Calculated properties

α-cristobalite SiO2(101) surface with 4.9 single silanol groups per nm², band of the antisymmetric N-C stretch of CH3 bonded to N (mixed with the rock of CH3 bonded to N; the lower in wavenumber of 2 such; one mode per cell) at the reacting site after the step O-H* + HfCp(NMe2)3 → O-Hf(NMe2)3* + CpH, 1.6 nm² cell by r2SCAN+rVV10 (remark: such values missed their lab check in r2SCAN+rVV10; the product may have lower forms) → vibrational frequency in the harmonic approximation 1124 cm^-1